Calculated properties

Task: estimate the r²SCAN + Landauer transport result for F at the Σ3 (111)[1$\bar{1}$0] symmetric tilt grain boundary in bcc W (interstitial dopant, areal concentration 2.87×10¹⁸ m⁻²) (remark: this method missed its lab check on pure metals' clean boundaries; the solute changed the boundary's structure; the functionals differ widely on the added resistance; may not be converged).
Answer: specific resistance added to the clean boundary's -0.090 fΩ m², specific resistance 1.38 fΩ m², mean electron reflection probability 53.9 % and Landauer conductance per area 0.3897 ×10¹⁵ S/m²